Simulation summary

Formula & Space group & System & Functional & Remark & Result \\
\hline
gas-phase abstraction Sc(acac)3 + H → Sc(CH3C(O)CHC(CH2)O)(acac)2 + H2 & - & acac: acetylacetonate & transition-state theory with Eckart tunneling on ωB97M-V//ωB97X-D3(BJ) & not checked against measurements & log₁₀[k∞(100 °C)/(cm³ molec⁻¹ s⁻¹)] -14.2; log₁₀[k∞(200 °C)/(cm³ molec⁻¹ s⁻¹)] -13.4; log₁₀[k∞(300 °C)/(cm³ molec⁻¹ s⁻¹)] -12.8; log₁₀[k∞(400 °C)/(cm³ molec⁻¹ s⁻¹)] -12.4 \\
fluorinated bixbyite In2O3(111), with 3.4 F per nm² & - & ligand transfer F* + Al(CH3)3 → CH3* + AlF(CH3)2, which hands CH3 to a top In atom (originally bonded to 3 O and 3 F; already with 2 CH3 in place of as many F; already 2.7 Å from its original site), 1.78 nm² cell & r2SCAN+rVV10 & this method missed its lab check on barriers; a higher saddle may lie on the way & relative energy of the transition state, with the separated reactants as zero -1.02 eV \\
PbF2 bulk phase & Fm-3m & etch reaction PbF2(s) + TMEDA(g) → PbF2(TMEDA)(g) (TMEDA = tetramethylethylenediamine) & RPBE//r2SCAN+rVV10 & only r2SCAN+rVV10 has a lab check's verdict & overall reaction energy per removed atom 0.69 eV \\
gaseous RhMeF & - & name: fluoro(methyl)rhodium & binary-encounter-Bethe (BEB) theory on Hartree-Fock orbitals with an ωB97M-V threshold & not checked against measurements & total electron-impact ionization cross section at 10 eV 0.0386 Å² \\
BSG oxide with a 4:15 B-to-Si atomic ratio (simulation cell Si30B8O72) & - & reaction Si-O + HCl → Si-Cl + H-O of one molecule with one Si-O bond, a single typical 1.62 Å bond between the attacked Si (bound to 4 O) and the leaving O (bound to 2 Si, bond angle 130°) & r2SCAN+rVV10 & the glass is a bond-switching model; the highest of 2 saddles; rough, as the saddle's unstable mode wasn't resolved & ZPE(TS) − ZPE(free gas) − ZPE(empty glass) 0.14 eV \\
gas-phase reaction GaMe2(SiCl3) → GaMe2 + SiCl3 & - & - & a collision-limit estimate on PBE0-D3(BJ) & not checked against measurements & maximum possible log10 k∞ at 200 °C, k∞ in s⁻¹ -13.6; maximum possible log10 k∞ at 300 °C, k∞ in s⁻¹ -7.9; maximum possible log10 k∞ at 400 °C, k∞ in s⁻¹ -4.0 \\
MeNH2 adsorbed on bare monoclinic HfO2(-111) & - & adsorbed without dissociation, 0.76/nm² & r2SCAN+rVV10 & - & net atoms-in-molecules (Bader) charge on the adsorbate 0.07 e; adsorbate-induced shift of the vacuum level -0.60 eV \\
reaction Ru(acac)2(CO)2* → Ru(acac)(CO)2* + acac* on Al-terminated RuAl(100) precovered with 11.2 H per nm² & - & 1.61 nm² cell, acac: acetylacetonate & harmonic transition-state theory on rev-vdW-DF2 & this method missed its lab check on clean surfaces' barriers; the saddle is mainly another motion than the bond's breaking; may be too fast, as any rise to the separated fragments isn't counted & log10 k_fwd (s⁻¹) at 200 °C 6.5; log10 k_fwd (s⁻¹) at 300 °C 7.7; log10 k_fwd (s⁻¹) at 400 °C 8.5 \\
4H-silicon carbide & - & substitutional F on the C site adjacent to substitutional P on the C site, 4H polytype, charge +1, spin 1/2, on the quasi-cubic site of C and the quasi-cubic site of C, about C1 symmetry, nucleus: C with 4 Si at 1.86 to 1.90 Å, 1.86 Å from the atom with the most spin & hybrid DFT (HSE06) & - & A(¹³C) principal value (smallest in magnitude) 33.0 MHz; intermediate-magnitude principal value of the ¹³C hyperfine tensor 34.5 MHz; ¹³C hyperfine tensor eigenvalue with the largest absolute value 48.0 MHz; core polarisation term of the ¹³C isotropic HFCC -3.51 MHz \\
second transition state in the aqueous cleavage of the Si-O bond of Si(OH)3-OHf(OH)3 (a cluster model of a silicate of Hf) by F⁻ & - & 3 further explicit waters, etchant at 1 mol/L, associative path; at this point: 2 H transfers & ωB97M-V/SMD//B3LYP-D4 & - & Si-O Wiberg bond order (bond to the leaving group) 0.52; IAO atomic charge at the Si centre 1.89 e; q_IAO(leaving O) -0.91 e \\
amorphous oxide with a metal composition of In:Ga:Zn = 1:2:1 & - & Zn atom (bonded to 4 O; 2.76 Å from the defect) at an O vacancy holding one H (charge +1; as H on metal; the missing O was bonded to 1 In and 2 Ga; nearest metals Ga at 1.8 Å, In at 2.3 Å, Zn at 2.8 Å, Zn at 2.8 Å and Zn at 3.1 Å) & DFT (r2SCAN) & such values missed their lab check; a learned potential made the glass & ⁶⁷Zn quadrupolar coupling constant C_Q -15.9 MHz; electric field gradient asymmetry parameter 0.55 \\
dissociation of adsorbed SiCl3OH into adsorbed SiCl2OH and Cl on Mo/Si-terminated tetragonal MoSi2(110) & - & - & rev-vdW-DF2 & not checked against measurements & reaction energy at infinite separation of the adsorbed species -0.42 eV \\
clean TiN(100) surface & - & one impact of a neutral 25 eV Ar atom, normal incidence, on a line 1.08 Å from N at the top and 1.12 Å from Ti 0.2 Å below the top, slab at 0 K, depth measured down from the highest host atom, negative above it & r2SCAN molecular dynamics & one trajectory, not a mean & instantaneous slab kinetic energy (t = 1.2 fs) 0.00 eV; instantaneous slab kinetic energy (t = 7.1 fs) 0.00 eV; instantaneous slab kinetic energy (t = 13 fs) 0.00 eV; instantaneous slab kinetic energy (t = 19 fs) 0.05 eV; instantaneous slab kinetic energy (t = 25.5 fs) 1.02 eV; instantaneous slab kinetic energy (t = 30.4 fs) 4.30 eV \\
bond scission of adsorbed CH3C(O)O that gives CH3CO* and O* on platinum (111) & - & - & r2SCAN+rVV10//rev-vdW-DF2 & the same calculation in rev-vdW-DF2 missed its lab check & barrier height from the adsorbed reactant to the transition state 1.48 eV \\
amorphous gallium zinc oxide with an atomic Ga:Zn ratio of 5:1 & - & Zn atom (bonded to 4 O; to 5 O without the defect; 2.92 Å from the defect) at interstitial H (charge +1; as a hydroxyl; nearest metals Ga at 2.3 Å, Ga at 2.8 Å, Ga at 2.9 Å, Zn at 2.9 Å and Ga at 3.1 Å) & DFT (r2SCAN) & not checked against measurements; a learned potential made the glass; without the cell's charged background, about 0.2 eV higher per unit of positive charge; with the core hole its sign may differ & Zn 1s BE shift (initial state only) vs. mean Zn BE of the defect-free film 0.22 eV; initial-state Zn 1s core-level binding energy shift relative to the same atom in the defect-free structure 0.12 eV \\
gaseous Mo(CO)(PF3) & - & name: carbonyl(trifluorophosphine)molybdenum & binary-encounter-Bethe (BEB) theory on G0W0 levels//ωB97X-D3(BJ) & not checked against measurements; a ground state's spin is unsure & total electron-impact ionization cross section at 8 eV 0.121 Å²; total electron-impact ionization cross section at 10 eV 1.18 Å²; total electron-impact ionization cross section at 12 eV 2.22 Å²; total electron-impact ionization cross section at 15 eV 3.67 Å²; total electron-impact ionization cross section at 20 eV 6.62 Å²; total electron-impact ionization cross section at 30 eV 11.1 Å² \\